At the r2SCAN+DMFT at 600 K with no U on the anions, paramagnetic, from the conductivity under 0.5 eV level, Ti4N5 in I4/m (double counting: following, bands: r2scan, kelvin: 600, wavelength: 5000) shows an effective plasma frequency ω_p from the DMFT optical spectral weight below 0.5 eV of 3.56 eV.

According to r2SCAN+DMFT at 600 K with no U on the anions, paramagnetic, from the conductivity under 0.5 eV, spinel LiTi2O4 in Fd-3m (double counting: following, bands: r2scan, kelvin: 600, wavelength: 633) has an effective plasma frequency ω_p from the DMFT optical spectral weight below 0.5 eV of 2.20 eV.

At the r2SCAN+DMFT at 600 K with no U on the anions and a fixed double counting, paramagnetic, from the conductivity under 0.5 eV level, Ga2Fe3Te3 in P-3m1 (double counting: fixed, bands: r2scan, kelvin: 600, wavelength: 5000) shows an effective plasma frequency ω_p from the DMFT optical spectral weight below 0.5 eV of 2.25 eV.

According to r2SCAN+DMFT at 600 K with no U on the anions, paramagnetic, from the conductivity under 0.5 eV, NiCu3O6 in Cmmm has an effective plasma frequency ω_p from the DMFT optical spectral weight below 0.5 eV of 3.84 eV.

According to r2SCAN+DMFT at 600 K with no U on the anions, paramagnetic, from the conductivity under 0.5 eV, BaVO3 in P63/mmc (double counting: following, bands: r2scan, kelvin: 600, wavelength: 5000) has an effective plasma frequency ω_p from the DMFT optical spectral weight below 0.5 eV of 2.43 eV.

At the r2SCAN+DMFT at 600 K with no U on the anions and a fixed double counting, paramagnetic, from the conductivity under 0.5 eV level, V3TaO6 in R3 (double counting: fixed, bands: r2scan, kelvin: 600, wavelength: 633) (remark: as a metal, which may be false) shows an effective plasma frequency ω_p from the DMFT optical spectral weight below 0.5 eV of 1.27 eV.

At the r2SCAN+DMFT at 600 K with no U on the anions and a fixed double counting, paramagnetic, from the conductivity under 0.5 eV level, Na3Fe2RhAs3 in Pmmn (double counting: fixed, bands: r2scan, kelvin: 600, wavelength: 5000) shows an effective plasma frequency ω_p from the DMFT optical spectral weight below 0.5 eV of 2.44 eV.

According to r2SCAN+DMFT at 600 K with no U on the anions, paramagnetic, from the conductivity under 0.5 eV, SrVO3 in C2221 (double counting: following, bands: r2scan, kelvin: 600, wavelength: 5000) has an effective plasma frequency ω_p from the DMFT optical spectral weight below 0.5 eV of 2.58 eV.

At the r2SCAN+DMFT at 600 K with no U on the anions, paramagnetic, from the conductivity under 0.5 eV level, VO2 in Pbcn (double counting: following, bands: r2scan, kelvin: 600, wavelength: 633) shows an effective plasma frequency ω_p from the DMFT optical spectral weight below 0.5 eV of 2.83 eV.

At the r2SCAN+DMFT at 600 K with no U on the anions, paramagnetic, from the conductivity under 0.5 eV level, Mo2W2TlK2O12 in P-4m2 (double counting: following, kelvin: 600, wavelength: 555) shows an effective plasma frequency ω_p from the DMFT optical spectral weight below 0.5 eV of 4.25 eV.

According to r2SCAN+DMFT at 600 K with no U on the anions and a fixed double counting, paramagnetic, from the conductivity under 0.5 eV, Mn2HS in Cmcm (double counting: fixed, bands: r2scan, kelvin: 600, wavelength: 5000) has an effective plasma frequency ω_p from the DMFT optical spectral weight below 0.5 eV of 2.38 eV.

According to r2SCAN+DMFT at 600 K with no U on the anions, paramagnetic, from the conductivity under 0.5 eV, WVO4 in Cmmm (double counting: following, bands: r2scan, kelvin: 600, wavelength: 633) (remark: as a metal, which may be false) has an effective plasma frequency ω_p from the DMFT optical spectral weight below 0.5 eV of 0.84 eV.

At the r2SCAN+DMFT at 600 K with a fixed double counting, paramagnetic, from the conductivity under 0.5 eV level, MnFeB3 in Cmcm shows an effective plasma frequency ω_p from the DMFT optical spectral weight below 0.5 eV of 3.84 eV.

According to r2SCAN+DMFT at 600 K with no U on the anions, paramagnetic, from the conductivity under 0.5 eV, TaSc4N5 in C2/m (double counting: following, bands: r2scan, kelvin: 600, wavelength: 633) has an effective plasma frequency ω_p from the DMFT optical spectral weight below 0.5 eV of 5.22 eV.

According to r2SCAN+DMFT at 600 K with J = 1.2 eV, no U on the anions and a fixed double counting, paramagnetic, from the conductivity under 0.5 eV, FeN in F-43m (j: 1.2, double counting: fixed, bands: r2scan, kelvin: 600, wavelength: 5000) (remark: as a metal, which may be false) has an effective plasma frequency ω_p from the DMFT optical spectral weight below 0.5 eV of 4.61 eV.

At the r2SCAN+DMFT at 600 K with a fixed double counting, paramagnetic, from the conductivity under 0.5 eV level, IrW2B6 in Cmcm (double counting: fixed, kelvin: 600, wavelength: 633) shows an effective plasma frequency ω_p from the DMFT optical spectral weight below 0.5 eV of 3.99 eV.

According to r2SCAN+DMFT at 600 K with no U on the anions, paramagnetic, from the conductivity under 0.5 eV, Ti4Zn3N7 in R3 (double counting: following, bands: r2scan, kelvin: 600, wavelength: 5000) has an effective plasma frequency ω_p from the DMFT optical spectral weight below 0.5 eV of 1.83 eV.

At the r2SCAN+DMFT at 600 K with no U on the anions, paramagnetic, from the conductivity under 0.5 eV level, Ti3N3F in P4/mmm (double counting: following, bands: r2scan, kelvin: 600, wavelength: 633) shows an effective plasma frequency ω_p from the DMFT optical spectral weight below 0.5 eV of 4.58 eV.

At the r2SCAN+DMFT at 600 K with no U on the anions and a fixed double counting, paramagnetic, from the conductivity under 0.5 eV level, FeCaLiAs2 in Cccm (double counting: fixed, bands: r2scan, kelvin: 600, wavelength: 5000) shows an effective plasma frequency ω_p from the DMFT optical spectral weight below 0.5 eV of 2.59 eV.

At the r2SCAN+DMFT at 600 K with no U on the anions and a fixed double counting, paramagnetic, from the conductivity under 0.5 eV level, FeMn5As4 in C2/m (double counting: fixed, bands: r2scan, kelvin: 600, wavelength: 5000) shows an effective plasma frequency ω_p from the DMFT optical spectral weight below 0.5 eV of 3.21 eV.

According to r2SCAN+DMFT at 600 K with a fixed double counting, paramagnetic, from the conductivity under 0.5 eV, FeCoSi2 in P21/m has an effective plasma frequency ω_p from the DMFT optical spectral weight below 0.5 eV of 2.44 eV.

At the r2SCAN+DMFT at 600 K with no U on the anions, paramagnetic, from the conductivity under 0.5 eV level, layered perovskite Sr2RuO4 in I4/mmm (double counting: following, bands: r2scan, kelvin: 600, wavelength: 633) shows an effective plasma frequency ω_p from the DMFT optical spectral weight below 0.5 eV of 2.86 eV.

At the r2SCAN+DMFT at 600 K with no U on the anions, paramagnetic, from the conductivity under 0.5 eV level, Ni2MgO4 in Fd-3m (double counting: following, bands: r2scan, kelvin: 600, wavelength: 5000) shows an effective plasma frequency ω_p from the DMFT optical spectral weight below 0.5 eV of 2.49 eV.

According to r2SCAN+DMFT at 600 K with no U on the anions, paramagnetic, from the conductivity under 0.5 eV, Mg2Ti3N5 in R-3m (double counting: following, bands: r2scan, kelvin: 600, wavelength: 5000) has an effective plasma frequency ω_p from the DMFT optical spectral weight below 0.5 eV of 2.70 eV.